When At1 Br2 I1 in #36 (P = 4 GPa) is calculated with rVV10, the longest At bond length in the first coordination shell is 2.986 angstrom and the change in cell volume is -16.21 %.

Experimentally, Ga1 Mn3 (tetragonal DO22, I4/mmm) has a band gap of 0 eV (a metal, no gap). We ran PBEsol+DMFT on Ga1 Mn3 in #25 and found that its calculated energy gap is 0.00 eV.

We ran HSE06 on Ga1 La1 O4 Sr1 in #107 and found that its calculated minimum direct band gap is 5.049 eV.

When C4 Ta7 V1 in #6 is calculated with vdW-DF2 (remark: doubtful: it includes the strain energy of another functional's geometry), the heat of formation is -0.52 eV atom⁻¹.

We ran HISS on C9H3BCl4F2N2 in #2 (P = 3 GPa) and found that its calculated energy gap is 2.21 eV.

We ran OFR2 on B1 Ca1 Cu1 Pt3 in #191 and found that its density of states N(E) averaged over approximately EF ± 0.4 eV is 0.265 states/eV per atom.

We ran PET-OMat-S (machine-learned potential) on C8 Si5 W3 in #156 (remark: without LO-TO splitting) and found that its highest phonon wavenumber at q = 0 (without LO–TO splitting) is 841 cm-1.

When Hf1 Ta2 Zn3 in #123 is calculated with SOGGA11 (remark: without LO-TO splitting), the highest phonon wavenumber at q = 0 (without LO–TO splitting) is 189 cm-1.

When Hf3 N4 Zr2 in #12 (ε_biax = +2.4% in the (001) plane) is calculated with PBEsol, the calculated energy gap is 0.00 eV.

When K2CaBr4 in I4/mmm is calculated with HSE06, the calculated minimum direct band gap is 5.273 eV and the direction-averaged hole mass mh (harmonic mean) is 1.858 m₀.

When Ba1 O3 Pt1 in #194 is calculated with vdW-DF3-opt2, the direction-averaged hole mass mh (harmonic mean) is 1.960 m₀.

When Pt4 Ru5 in #139 ([110] axis strained uniaxially by +3%) is calculated with SevenNet-l3i5 (machine-learned potential), the cell volume per atom is 14.7 Å³/atom.

We ran PBEsol on Sr2PtAl in R3m (+2.4% biaxial strain in the (0001) plane, other dimensions held) and found that its density of states N(E) averaged over approximately EF ± 0.2 eV is 0.835 states/eV per atom, its Fermi-surface average of vF is 4.158 10⁵ m/s, its ΔE vs. the undeformed cell is 9.645 meV atom⁻¹ and its average of the two in-plane principal stresses (tension taken as positive) is 1.837 GPa.

When Se4 Te2 V3 in #156 (AFM, alternating (11-20) planes) is calculated with rev-vdW-DF2, the net spin moment is 0.00 μB per atom.

We ran HSE06 on Rb4HfSe4 in I-42m and found that its calculated energy gap is 3.00 eV.

When Co1 Rh1 Si1 Ti1 in #65 (P = 10 GPa) is calculated with r2SCAN, the unit-cell edge length a is 5.424 angstrom, the unit cell dimension b is 6.595 angstrom, the c-axis length is 10.84 angstrom, the theoretical density is 8.148 g/cm^3, the average nearest-neighbor distance ⟨dNN⟩ is 2.515 angstrom and the smallest first-neighbour distance of silicon is 2.495 angstrom.